DFT results

PBEsol + transition-state theory with r2SCAN vibrations gives Al2 Lu1 (space group Fd-3m) (0.2 at.% excess Lu) (remark: the same calculation in r2SCAN missed its lab check on diffusion in compounds; a lower path may exist) a diffusion activation energy Q of Lu for net transport, not tracer diffusion, at 300 °C of 1.86 eV, a log10 D_Lu (cm²/s) at 100 °C, net transport, not tracer of -29.5, a log10 D_Lu (cm²/s) at 300 °C, net transport, not tracer of -20.7 and a log10 D_Lu (cm²/s) at 400 °C, net transport, not tracer of -18.3.

r2SCAN predicts that tetragonal P42/nmc ZrO2 with N occupying 3.12% of anion sites and compensating V_O on 1.56% of O sites (clamped to the polar phase's (001) plane at -2% biaxial strain, in its own lowest orientation, Zr32O61N2 cell) (remark: not checked against measurements) has a pseudocubic short-axis length of 4.973 Å, a bpc (apc ≤ bpc ≤ cpc) of 5.176 Å and a longest edge of the pseudocubic cell of 5.227 Å.

LC-ωPBE-D3(BJ)/SMD//B3LYP-D4 predicts that Ge–H bond oxidation in Ge(GeH3)F2-H (Ge cluster model) by aqueous HO2⁻ (3 further explicit waters, etchant at 1 mol/L, multistep oxidation) (remark: this method missed its lab check; the change with temperature is unreliable; ωB97M-V's barriers for Ge and SiGe are far above those from measured etch rates) has a log10(k_Eyring/s⁻¹) per bond at 80 °C with 1 mol/L etchant of -8.8.

r2SCAN predicts that an O atom (bonded to 2 In, 1 Ga and 1 Zn; 3.90 Å from the defect) at an O vacancy (charge +2; the missing O was bonded to 2 In and 1 Ga; nearest metals Ga at 2.4 Å, In at 2.6 Å, Ga at 3.2 Å, In at 3.3 Å and Zn at 3.4 Å) in amorphous oxide with a metal composition of In:Ga:Zn = 3:1:2 (remark: such values missed their lab check; a learned potential made the glass) has a ¹⁷O NMR quadrupolar coupling parameter C_Q of 3.28 MHz and a η (EFG) of 0.46.

ωB97M-V//ωB97X-D3(BJ) gives the gas-phase dissociation Si(tBu)Cl2⁻ → SiCl2 + tBu⁻ (remark: not checked against measurements) a reaction energy for dissociation at 0 K of 4.04 eV.

r2SCAN-D4//ωB97X-D3(BJ) predicts that the gas-phase dissociation MoSCl3 → MoSCl2 + Cl (remark: not checked against measurements) has a dissociation energy at 0 K of 3.59 eV.

r2SCAN+rVV10 gives the etch step HBr(g) → Br (on 1 Zr) + H (on 1 O) (HBr splitting its H-Br bond, starting over Zr and O) on adsorbate-free m-ZrO2(-111) (1.33 nm² cell) a zero-point energy correction to the reaction energy, from separated reactants to product of 0.15 eV.

RPBE//rev-vdW-DF2 predicts that *MoF4 → *MoF3 + *F over Mo(110) has a forward barrier Ea,fwd, referenced to the adsorbed reactant of 0.56 eV.

rev-vdW-DF2 gives the reaction Al(hfac)(CH3)2* → Al(CH3)2* + hfac* on Rh(111) (hfac: hexafluoroacetylacetonate) (remark: DFT didn't follow the whole path) a r(Al···O) of the scissile bond in the transition structure of 2.74 Å, a magnitude of the imaginary vibrational wavenumber at the saddle point, slab kept rigid of 102 cm⁻¹, a q_Bader(ads) at the TS of -0.05 e and a ZPE correction to the forward barrier of -0.02 eV.

rev-vdW-DF2 predicts that the reaction SiCl3F* → SiCl2F* + Cl* on Si-terminated IrSi(011) (axes b < a < c) (remark: not checked against measurements) has a reaction energy at infinite separation of the adsorbed species of -1.66 eV.

transition-state theory on rev-vdW-DF2//r2SCAN+rVV10 predicts that the reaction Ru(chd)(CO)3 → C9H7O3Ru* + H* (by C-H scission; Ru(chd)(CO)3 = tricarbonyl(1,3-cyclohexadiene)ruthenium) at a full inhibitor layer of butanal (bound by butanal → C4H7O* + ½ H2; 3.8 per nm²) on clean Ru(0001) (1.57 nm² cell, gas at 10 Pa) (remark: not checked against measurements; a product has no bond to the surface, and might desorb; assumes that the H is carried off; the inhibitors move aside, over an unknown barrier; with estimated vibrations) has a log10 of the net rate per site in s⁻¹ at 150 °C, ignoring competing reactions of -11.4, a log10 of the net rate per site in s⁻¹ at 250 °C, ignoring competing reactions of -10.0 and a log10 of the net rate per site in s⁻¹ at 350 °C, ignoring competing reactions of -9.0.

CCSD(T)//ωB97X-D3(BJ) gives the gas-phase dissociative ionization e⁻ + BOF2 → BOF⁺ + F + 2 e⁻ (remark: not checked against measurements) a thermochemical reaction threshold ΔE(0 K) of 16.17 eV.

HSE06 on r2SCAN+rVV10 geometries predicts that the P21/c monoclinic phase of ZrO2 with C dopants occupying 6.25% of cation sites (stress-free, one quasi-random Zr30C2O64 cell) (remark: not checked against measurements) has a highest occupied state relative to that of the ferroelectric Pca2_1 phase (anion alignment) of -0.06 eV and a conduction band edge relative to that of the polar Pca21 phase, with levels aligned at the anions of 0.06 eV.

PBEsol + Boltzmann transport with a constant mean free path gives Rb4Au7Sn2 (space group R-3m) (r2SCAN structure) (remark: the same calculation in r2SCAN missed its lab check) a normal Hall coefficient at 295 K (low field along a, negative for n-type conduction) of -5.32 ×10⁻¹⁰ m³/C, a RH (ordinary, B → 0, B ∥ c, T = 295 K, negative if electron-like) of -27.3 ×10⁻¹⁰ m³/C and an ordinary Hall coefficient R0 in the weak-field limit at 295 K, averaged over directions (negative for electron-like carriers) of -12.6 ×10⁻¹⁰ m³/C.

HSE06 gives Ga0.75Sc0.25N (wurtzite), Y content 16.7% of cation sites (stress-free, one quasi-random Ga28Sc12Y8N48 cell) (remark: this method missed its lab check) a computed band gap Eg (counting any defect levels) of 3.37 eV.

r2SCAN+rVV10//rev-vdW-DF2 predicts that the reaction AlH3(N(CH3)3)* → AlH3* + N(CH3)3* on Al/Sc-terminated Al3Sc(111) precovered with 10.3 Sc per nm² (1.16 nm² cell) (remark: the same calculation in rev-vdW-DF2 missed its lab check on clean surfaces' barriers; may include the slab's own magnetism; further bonds break past the saddle) has a transition-state energy relative to the gas-phase reactant of -2.33 eV.

HSE06-D3//r2SCAN+rVV10 predicts that the MoO2Cl2/In0.5Ga0.5As(110) adsorption system with a bare substrate (coverage 0.69 per nm², intact) (remark: the same calculation in r2SCAN+rVV10 missed its lab check; the alloy is an ordered stand-in) has a binding energy to the surface (negative if bound) of -1.78 eV.

RPBE on rescaled r2SCAN cells predicts that a-Ru80P20 (without spin) (remark: not checked against measurements; a learned potential made the glass) has a mass density of 10.31 g/cm^3.

harmonic transition-state theory on rev-vdW-DF2 predicts that the formation of cyclo[C(CHCH3)CHCHCHCH]* and H* from adsorbed C5H4Et on Ir(211) (remark: this method missed its lab check on barriers; the barrier may be too low, as DFT didn't follow the whole path) has a 200 °C forward rate constant, log10(k/s⁻¹) of 9.8, a 300 °C forward rate constant, log10(k/s⁻¹) of 10.3, a 400 °C forward rate constant, log10(k/s⁻¹) of 10.7 and a base-10 logarithm of the per-site reverse rate constant in s⁻¹ at 300 °C and unit coverages of 4.8.

PBE0-D3(BJ) gives the gas-phase reaction Al(Me-amd)Cl2 → Al(Me-amd)Cl + Cl (Me-amd: N,N'-dimethylacetamidinate) (remark: not checked against measurements) a ΔrH(298 K) of 507.3 kJ/mol and a reaction entropy at 298 K and 1 bar of 142 J/(mol K).

rev-vdW-DF2 gives an ordered monolayer of the carboxylic acid C12H24O3 (R-COOH → RCOO* + ½ H2, R = 11-hydroxyundecyl) on clean W(110) (4.04 molecules per nm², 2 per cell) (remark: this kind of calculation missed its lab check; such changes were mostly too negative) a Φ_coated − Φ_uncoated of -2.37 eV.

LDA predicts that P21/c-phase HfO2 with 6.25% Si on cation sites, the dopants filling adjacent cation planes in turn, with the plane normal along the polar phase's b axis (stress-free, Hf30Si2O64 cell) (remark: not checked against measurements) has a ΔE relative to the polar Pca2_1 phase of -46.3 meV per formula unit.

CCSD(T)//ωB97X-D3(BJ) predicts that the gas-phase dissociative electron attachment e⁻ + dmae → (CH3)2NCH2CH2⁻ + O (parent molecule: 2-dimethylaminoethoxyl radical) (remark: not checked against measurements) has a thermochemical reaction threshold ΔE(0 K) of 3.65 eV.

r2SCAN ΔSCF on r2SCAN+rVV10 geometries predicts that a surface Ta atom (bonded to 5 N, and to S of the adsorbate; 0.6 Å below the adsorbate-free surface's top heavy atom) beside intact adsorbed EtSH on bare cubic TaN(100), distorted (coverage 0.65 per nm²) (remark: its lab check passed, but had no case like this; the thin slab distorts; the surface is metastable, as it has a lower form; the slab is probably too thin, so it may be 0.4 eV off) has a Ta 4f7/2 chemical shift referenced to the substrate's own Ta 4f7/2 line of -0.13 eV, a Ta 4f7/2 initial-state shift vs. the substrate line of -0.23 eV and a Ta 4f7/2 final-state shift vs. the substrate line of 0.10 eV.